DFT results

RbCsHCl (R3m), -0.8% (0001) biaxial strain by LDA → strain-induced change in total energy 0.247 meV per atom, average in-plane stress (tensile positive) -0.160 GPa
Cd$_{2}$SSe (I$\bar{4}$2d) by PBEsol → computed electronic band gap 0.72 eV
CuRuTi$_{4}$ (P4/mmm) by PET-OMat-S (machine-learned potential) → shear modulus (VRH average) 63.06 GPa, VRH Young's modulus 163.6 GPa, elastic tensor component C$_{11}$ 244.9 GPa, elastic tensor component C$_{12}$ 79.95 GPa, elastic tensor component C$_{13}$ 103.3 GPa, elastic tensor component C$_{33}$ 162.1 GPa
Ru3Ga (I4/mmm) by r2SCAN → mass per unit volume 11.34 g/cm^3, ⟨d$_{NN}$⟩ 2.625 angstrom, lattice constant a 3.712 angstrom, unit cell dimension c 7.928 angstrom, mean Ru-site bond distance (CN = 12) 2.685 angstrom
V2AuC (R3m) by HISS → density of states N(E) averaged over approximately E$_{F}$ ± 0.2 eV 0.256 states/eV per atom, Fermi-surface average of v$_{F}$ 5.785 10⁵ m/s
Zn$_{7}$CdSe$_{2}$Te$_{6}$ (Pmm2) by Stillinger-Weber (force field) → V/N 27.6 Å^3/atom
Au$_{4}$CaSb$_{2}$ (R$\bar{3}$m) by LDA → density of states N(E) averaged over approximately E$_{F}$ ± 0.2 eV 0.238 states/eV per atom
CaAg5 (P6/mmm) by r2SCAN → formation enthalpy -0.15 eV atom⁻¹
Lu3GeSe2 (Immm) by optB88-vdW → V/N 23.1 Å^3/atom
InB$_{4}$PAs$_{4}$ (I$\bar{4}$) by PET-OMAD-S (machine-learned potential) → bulk modulus B 116 GPa
MnCu$_{2}$GeS$_{2}$Te$_{2}$ (Fmm2) by SevenNet-l3i5 (machine-learned potential) → formation enthalpy -0.24 eV atom⁻¹
Pd7Cd (Fm-3m), +2.4% uniaxial strain along [110] by PBEsol (remark: without LO-TO splitting) → maximum zone-center phonon frequency (no LO-TO splitting) 229 cm^-1